First-principles data

Pb2S2SnTe (P-3m1), at 6 GPa by DFT-r2SCAN -> change in volume -9.118 %
AuV (P4/nmm), at 16 GPa by DFT-r2SCAN -> change in volume -7.207 %